Simulation summary

Calculations on the reaction BuCCH → C6H9* + H* (by C-H scission, opening one of the surface's Si-O bonds; BuCCH = 1-hexyne) on SiOCH model surface of methylated a-SiO2 (2.8 Si-CH3/nm², 1.4 OH/nm²) (1.45 nm² supercell) with rev-vdW-DF2//r²SCAN+rVV10 (remark: r2SCAN+rVV10 missed its lab check on barriers; one patch of a glass that a learned potential made; the slab may have a lower form) yield an activation barrier relative to the adsorbed state of 2.40 eV and an ETS relative to the separated reactants of 1.67 eV.

Calculations on the reaction GeCl2(g) → GeCl2* (addition to dangling bonds; the Ge atom bridges the two sites) at two neighbouring rebonded atoms at a step's foot (bare Si and bare Si) on otherwise H-terminated Si(001)-(2×1) with rebonded SB steps (4.73 nm² surface cell) with rev-vdW-DF2//r²SCAN+rVV10 (remark: r2SCAN+rVV10 missed its lab check on barriers; no saddle was found; other bonds change too) yield an Ea from the adsorbed state of 0.45 eV.

With rev-vdW-DF2//r²SCAN+rVV10, we obtain for the reaction N-H* + Ru(EtCp)(dmpd) → N-Ru(dmpd)* + EtCpH (Ru(EtCp)(dmpd) = (2,4-dimethylpentadienyl)(ethylcyclopentadienyl)ruthenium) at a full inhibitor layer of acetylacetone (enol) (bound by Hacac + NH2* → C5H7O2* + NH3; 3.4 per nm²), less one molecule per cell, on amorphous Si3N4 with surface densities of 4.3 NH2 and 4.3 NH per nm² (1.16 nm² supercell) (remark: not checked against measurements; a spectator ligand has slipped on or left its metal; crowded by its periodic images; its edge-sharing tetrahedra may be unusually reactive; one patch of a glass that a learned potential made; the slab has a lower form) an activation barrier relative to the adsorbed state of 3.50 eV.

With r²SCAN+rVV10, we obtain for the reaction GeH4(g) → GeH3* + H* (dissociative adsorption) at the two atoms of one dimer (bare Si and bare Si) on uncovered Si0.5Ge0.5(001) growth surface with 2×1 surface symmetry (2.46 nm² surface cell) (remark: this method missed its lab check on barriers; one random arrangement of the alloy) an Ea from the adsorbed state of 0.33 eV, an ETS relative to separated reactants of -0.06 eV and a barrier for the reverse reaction of 2.28 eV.

With r²SCAN+rVV10, we obtain for the reaction O-H* + MoCl5 → O-MoCl4* + HCl at a full inhibitor layer of acetylacetone (enol) (bound by Hacac + OH* → C5H7O2* + H2O; 3.6 per nm²) on amorphous Al2O3 with 7.2 OH per nm² (1.11 nm² cell) (remark: not checked against measurements; a surface atom is drawn up, over an unknown barrier; an unconfirmed saddle; one patch of a glass that a learned potential made; the adsorbed precursor is ionized, so this holds only at about one per cell; the slab has a lower form) an activation barrier relative to the adsorbed state of 1.97 eV.

With rev-vdW-DF2//r²SCAN+rVV10, we obtain for the reaction Si3H8(g) + H* → Si2H5* + SiH4(g) (exchange with a surface group; the molecule's Si atom gives one of its own H atoms to the leaving group, and takes the surface's) at a surface Ge atom on H-covered Ge(110) (1.36 nm² cell) (remark: not checked against measurements) an Ea from the adsorbed state of 1.61 eV, an ETS relative to separated reactants of 1.27 eV, a reverse reaction barrier relative to the adsorbed product state of 1.90 eV and a max(Ej − Ei) over all states i and later states j of the reaction path, including the desorbed state of 1.61 eV.